Calculated properties

Crystal & Case & Functional & Remark & Result \\
\hline
interface between Zr3Co and GaN(0001) & - & r2SCAN with HSE06 band edges & this method failed its lab check & electron barrier 0.35 eV; hole barrier 2.80 eV \\
Mo(110) on Si-ended La2SiO5(010) (X1 oxyorthosilicate structure) & - & r2SCAN+rVV10 & this method failed a lab check: a work of adhesion's change between two substrates & work of separation 1.35 J/m²; work of adhesion (at most twice the metal's surface energy) 1.35 J/m²; contact angle 127 degrees \\
I41md NbAs(001) on I-42d CuBSe2(110) & - & r2SCAN+rVV10 with HSE06 band edges & this method failed a lab check: a barrier's change between two metals on one substrate & electron barrier 1.42 eV; hole barrier 0.93 eV \\
Fm-3m Pt(111) on Fd-3m LuRh2(111) & - & r2SCAN+rVV10 & - & work of separation 5.56 J/m²; shortest distance across 2.61 Å; contact potential 1.88 eV \\
W(110)–ML h-BN interface & - & r2SCAN+rVV10 with HSE06 band edges & - & electron barrier 2.213 eV; hole barrier 3.408 eV \\
interface between V and InAlP2(001) & - & r2SCAN with HSE06 band edges & this method failed a lab check: a barrier's change between two contacts on one III–V crystal; this method failed a lab check: a barrier's change between two nitrides or other such compounds on Si or Ge & electron barrier 1.07 eV; hole barrier 1.16 eV \\
Sn-doped Ti5Si3(0001)/Si(111) interface (Sn on Si site) & 1.95×10¹⁴ atoms/cm² & r2SCAN meta-GGA & another sort of site lies lower; a lone dopant may differ; an idealized interface; this method failed its lab check & electron barrier 0.39 eV; hole barrier 0.39 eV \\
AgGaS2(110) (I-42d) with a CoSi2(111) (Fm-3m) overlayer & - & r2SCAN+rVV10 & this method failed a lab check: work of separation & work of separation 1.22 J/m² \\